Calculated properties

compound	case	method	remark	binding energy E<sub>b</sub> of the gallium 2p3/2 level with respect to the vacuum level of the surface without adsorbates (calibrated to one measured line) [eV]
OH-terminated amorphous InGaZnO<sub>4</sub> (6.9 OH nm⁻²)	surface Ga atom (bonded to 3 O, and to N of the adsorbate; 1.1 Å below the adsorbate-free surface's top heavy atom) beside reacted SiH2(NEt2)2 (turned into C8H23N2Si (with H from the slab, on Ga and O)), at a coverage of 0.43/nm²	HSE06 ΔSCF on r2SCAN+rVV10 geometries	its lab check passed, but had no case like this; one small patch, and a learned potential made the glass; the surface is metastable, as it has a lower form; its calibration, in a metal, may not carry over; other products may be lower	1122.29